- orthorhombic Tl3VO4 in Imm2, orthorhombic: DFT (r2SCAN) average QTAIM charge of Tl 0.75 e, average QTAIM charge of V 2.22 e, average QTAIM charge of O -1.12 e
- A-type Eu2O3: DFT (r2SCAN) average QTAIM charge of Eu 2.02 e, average QTAIM charge of O -1.35 e